formula, symmetry, theory, remark, result
half-Heusler YPdSb, -, r2SCAN, -, calculated E_gap 0.29 eV
CrV₄N₅, Amm2, PBE, -, average volume per atom 8.5 Å3/atom
WICl2, Cmcm, r2SCAN+U+rVV10, -, enthalpy of formation -0.76 eV per atom
KLiO2, C2, r2SCAN, -, net magnetization 0.00 μB/atom
FeAsO4, Pc, PBE, -, calculated minimum direct band gap 1.63 eV
GdRu₆SnC₂, Fm-3m, r2SCAN, -, net magnetization 0.70 μB/atom
LaPtAu, C2/m, PBE, "metallic, and in good metals electrons carry most of the heat", mean sound velocity (Debye average) 1.44 km s⁻¹; maximum sound velocity over all directions 3.37 km s⁻¹; speed of the slowest acoustic mode in its slowest direction 0.84 km s⁻¹; polycrystalline specific acoustic impedance ρv_L 39.3 MRayl; Cahill minimum thermal conductivity κ_min at 300 K 0.38 W/m-K
LiPrAl₂, Cmcm, r2SCAN, 4f moments left out; the magnetic order is undecided, net magnetization 0.04 μB/atom